Q: What does DFT-r2SCAN give for cubic GaNiIrMg (F-43m, #216)?
A: The DOS within ~0.4 eV of E_F is 0.389 states/eV per atom.

Task: estimate the DFT-PBEsol result for a hexagonal Mn6YGe6(10-11) slab (P6/mmm, #191) (t_film = 7.7 Å).
Answer: γ_surf 1.84 J/m^2

Q: What does DFT-PBEsol give for Ga substituting for Ti (11-fold site) in Ti (P6/mmm) (1 in 36)?
A: The DOS within ~0.4 eV of E_F is 1.163 states/eV per atom.

Q: What does SCAN+rVV10 give for a two-dimensional structure of monoclinic Sb2AsS2 (C2/m, #12) (layer count 2)?
A: The CBM depth below vacuum is 3.72 eV.

Q: What does M06-2X give for triclinic Fe2Sb2SeS (P-1, #2)?
A: The calculated band gap E_g is 2.79 eV.

Q: What does DFT-PBEsol give for NaCl-type BiPu (remark: not the ground state)?
A: The a is 6.303 angstrom, the crystallographic density D_x is 12.02 g/cm^3, the mean NN distance is 3.152 angstrom and the min. internuclear distance is 3.152 angstrom.
In the lab, it shows a = 6.35 Å (NaCl type, X-ray diffraction) and a density of 11.62 g/cm³ (fcc).

Task: estimate the TM result for monoclinic BiSn2Au3 (P2_1/m, #11).
Answer: DOS within ~0.4 eV of E_F 0.435 states/eV per atom

Q: What does DFT-HSE06 give for vanadium at the Ti position in monoclinic TiCaGeO5 (C2/c, #15) (1 in every 4 substituted) (remark: doubtful: it includes the strain energy of another functional's geometry)?
A: The substitutional energy is 1.76 eV.